According to transition-state theory on r2SCAN+rVV10, PCl3 adsorbed on amorphous Al₂O₃ surface bearing 7.2 OH groups per nm² (surface cell area 1.11 nm², p = 10 Pa) (remark: not checked against measurements; includes a surface proton's move; one patch of a glass that a learned potential made; the slab has a lower form) has a log10(equilibrium coverage) of the molecularly adsorbed species at 250 °C, as a fraction of sites and with reactions neglected of -6.2.

According to DFT (r2SCAN), the tetragonal P42/nmc phase of ZrO₂ with 12.5% Si on cation sites, the dopants filling neighbouring cation planes one after another, planes normal to the polar phase's c axis (Zr₂₈Si₄O₆₄ cell at its equilibrium lattice parameters) (remark: the same calculation in r2SCAN+rVV10 missed its lab check; the monoclinic phase is strongly distorted) has a ΔE vs. monoclinic (P2_1/c) of -76.6 meV per formula unit.

According to optB88-vdW//r2SCAN+rVV10, the reaction O-H* + Si(nPr)(OMe)3 → O-Si(nPr)(OMe)2* + MeOH (Si(nPr)(OMe)3 = trimethoxy(propyl)silane) on amorphous SiO2 with 4.1 OH per nm² (1.45 nm² cell) (remark: not checked against measurements; one patch of a glass that a learned potential made; the slab has a lower form) has a reaction energy to the adsorbed products, relative to the separated reactants of -1.44 eV, a reaction energy from the separated reactants to the separated products of -1.02 eV and a gaseous product desorption energy of 0.43 eV.

According to r2SCAN+rVV10, MoOF4 adsorbed on a full inhibitor layer of (dimethylamino)trimethylsilane (bound by SiMe3(NMe2) → SiC5H14N* + ½ H2; 2.0 per nm²), less one molecule per cell, on clean Mo(110) (simulation cell cross-section 1.54 nm²) has a minimum distance between molybdenum atoms of the molecule and surface molybdenum atoms of 2.75 angstrom, a shortest O–Mo distance between the molecule and the surface (O in the molecule, Mo in the surface) of 2.10 angstrom, a z-position of the precursor Mo relative to the top heavy atom of the undisturbed layer of -2.8 angstrom and a Q_Bader(adsorbate) of -2.35 e.

According to HSE06-D3(BJ)//r2SCAN+rVV10, the etch step (*Si)SiH2(OH) → *Si(OH) + SiH2(g) (SiH2 leaving) on H-terminated Si(111) with one H per top-layer Si atom (1.15 nm^2 surface supercell) (remark: r2SCAN+rVV10 missed its lab check on barriers; a structure isn't fully relaxed; the products lie above the transition state; the saddle covers only part of the step) has a maximum energy climb along the path through desorption, from any state to a later one of 3.17 eV.

At the hybrid DFT (HSE06) level, host O atom near the interface of a-Al₂O₃ on a-In₃GaZn₂O₈ (1.4 Å into the amorphous Al2O3 from interface 2, total charge +1, reaction: O-H → H on another O, sought towards the channel's middle) (remark: one path at one site in one model; not checked against measurements) shows a forward energy barrier of 0.71 eV, a reverse reaction barrier of 2.02 eV and an energy of reaction (final minus initial state) of -1.31 eV.

According to ωB97M-V//ωB97X-D3(BJ), anion fragmentation (Mg(SiH₃)₂⁻ → Mg(SiH₃) + SiH₃⁻, gas phase) (remark: not checked against measurements) has a dissociation energy at 0 K of 1.82 eV.

According to CCSD(T)//ωB97X-D3(BJ), gaseous SiMe3 (name: trimethylsilyl radical) has an AEA of 0.91 eV.

At the DD-RSH-CAM level, P on O's site in alpha-SnO (P4/nmm) (remark: this method missed its lab check) shows a most positive thermodynamically stable charge state of 0.00 e and a lowest value of q among the stable charge states of -1 e.

At the HSEsol level, a vacancy of C next to interstitial H in C (Fd-3m) (in its lowest form at each charge) shows an E(−/0) - E_VBM of 2.29 eV, a pressure coefficient of the (0/-1) charge transition level with respect to the valence band edge of -2 meV/GPa and a rate of change with pressure of EC − ET for the (0/-1) level of 7 meV/GPa.

At the rev-vdW-DF2//r2SCAN+rVV10 level, the reaction [C5H7O2]* + MoO2Cl2 → Cl* + [C5H7O2]MoO2Cl* at a full inhibitor layer of acetylacetone (enol) (bound by Hacac + OH* → C5H7O2* + H2O; 3.0 per nm²) on hydroxylated m-ZrO₂(1̄11) surface (4.5 bridging OH/nm²) (simulation cell cross-section 1.33 nm²) (remark: not checked against measurements; an unconfirmed saddle) shows a saddle-point energy relative to the isolated reactants of 0.44 eV and a surface reaction barrier starting from the adsorbed state of 0.90 eV.

At the LAK on r2SCAN geometries level, the 24 Ga atoms in amorphous oxide of In and Ga in the atomic ratio 2:1 (defect-free, melt-quenched sample 2) (remark: such values missed their lab check; a learned potential made the glass) shows a mean absolute ⁷¹Ga NQCC (C_Q) over all Ga nuclei of 16.1 MHz, a mean abs(C_Q) of ⁷¹Ga (10 sites, Ga–O CN = 4) of 18.5 MHz, a mean abs(C_Q) of ⁷¹Ga (10 sites, Ga–O CN = 5) of 13.5 MHz and a mean abs(C_Q) of ⁷¹Ga (4 sites, Ga–O CN = 6) of 16.8 MHz.

According to B2GP-PLYP-D3(BJ)//ωB97X-D3(BJ), the gas-phase dissociative electron attachment e⁻ + SnMe2Br2 → SnMe2Br⁻ + Br (remark: not checked against measurements) has a thermochemical threshold Eth(0 K) of 1.10 eV.

At the ωB97M-V//ωB97X-D3(BJ) level, gas-phase negative ion formation via e⁻ + AlH₂Cl → AlH₂⁻ + Cl (remark: not checked against measurements) shows a thermochemical threshold Eth(0 K) of 4.10 eV.

According to transition-state theory on optB88-vdW//r2SCAN+rVV10, the reaction N-H* + HfCp2Cl2 → N-Hf(C5H5)2Cl* + HCl (HfCp2Cl2 = dichlorobis(cyclopentadienyl)hafnium) on amorphous Si₃N₄ with surface densities of 4.3 NH₂ and 4.3 NH per nm² (surface cell area 1.16 nm², p = 10 Pa) (remark: r2SCAN+rVV10 missed its lab check on sticking probabilities; its edge-sharing tetrahedra may be unusually reactive; one patch of a glass that a learned potential made; the adsorbed by-product has given its proton to another atom; the slab has a lower form) has a common logarithm of the rate coefficient for the reverse process (per second) at 250 °C of 5.4.

According to HSE06 on r2SCAN+rVV10 geometries, an isolated slab with 5 metal-atom layers built from bulk P42/nmc Hf₀.₅Zr₀.₅O₂ in the (100) orientation (bare slab with cations ordered in alternating Hf and Zr planes, Miller indices for a 3.6 × 3.6 × 5.2 Å cell) (remark: not checked against measurements; the k-mesh can miss a band edge) has an ionisation energy (mean of both faces) of 6.11 eV, an Eea averaged over the two sides of 1.49 eV and a calculated bandgap (counting any surface states) of 4.62 eV.